DFT results

Formula	Case	Theory	Remark	Stable defect charge at E$_{F}$ − E$_{V}$ = 0, with E$_{V}$ that of a-InGaZnO$_{4}$ [e]	Most stable charge state when E$_{F}$ lies at the CBM of a-InGaZnO$_{4}$ [e]
Zn substituting for Si near the a-SiO$_{2}$/a-InGaZnO$_{4}$ interface	site in the amorphous SiO$_{2}$ film, 2.1 Å off interface 2, CN = 4 (O)	HISS	one site in one model; shallow levels aren't counted; includes a wider rearrangement of the stack	0.00	-2
substitutional Al on an Ga site with added F near the amorphous HfO$_{2}$/amorphous InGaZnO$_{4}$ interface	2.9 angstroms inside the InGaZnO$_{4}$ (amorphous) from interface 1	DFT-HSE06	one site in one model; shallow levels aren't counted; its depth differs with its charge	1	-1